SrCa2Al9 in R-3m
functional: r2SCAN meta-GGA
bare intraband plasma frequency ħω_p: 4.23 eV
energy of the lowest plasmon mode: 13.37 eV
−ε′/ε″ (633 nm): 0.50
percentage of solar radiation absorbed by an opaque slab: 30 %
luminous transmittance of a 10 nm thick film: 18 %
bandwidth of hyperbolic dispersion: 0.00 eV

VOCl3 in Pnma, orthorhombic
functional: r2SCAN+rVV10
electron effective mass along [010]: 8.1 m_e
effective electron mass in the a direction: 23 m_e
electron m* (∥ c): 36 m_e

Cs2CdNp2Se6 in C2/m
functional: r2SCAN+rVV10
CBM effective mass: 14.00 m_e

ScHfInGa in P4mm
functional: r2SCAN meta-GGA
occupation n_5p per In atom: 2.3
barycentre of the filled part of the In 5p band referenced to the Fermi energy: -2.93 eV
occupation n_4s per Ga atom: 1.1
barycentre of the filled part of the Ga 4s band referenced to the Fermi energy: -6.72 eV
occupation n_4p per Ga atom: 2.3
barycentre of the filled part of the Ga 4p band referenced to the Fermi energy: -2.80 eV

TlCoMnS3 in P21/m, monoclinic
functional: r2SCAN meta-GGA
Co spin moment magnitude (with SOC): 2.08 μB
Mn spin moment magnitude (with SOC): 3.62 μB

Pa2Br5 in P21/m, monoclinic
functional: r2SCAN+rVV10
nearest-neighbour Pa–Br distance: 2.92 Å

C14H28Co3N6O20P4 in P-1, triclinic
functional: r2SCAN+rVV10
conduction-band density-of-states effective mass: 15 m_e
conduction-band effective DOS at room temperature: 1.4e+21 per cm³
spacing of the two lowest conduction bands in the spin channel of the CBM: 0.46 eV
m*_DOS,h: 19 m_e
valence-band effective DOS at room temperature: 2.1e+21 per cm³
spacing between the uppermost valence band and the next one of like spin: 0.01 eV

CaY3Ag2 in Pmc21, orthorhombic
functional: r2SCAN meta-GGA
bandwidth of hyperbolic dispersion: 0.00 eV
mean ε2 over 800–2500 nm (interband only, no Drude term): 32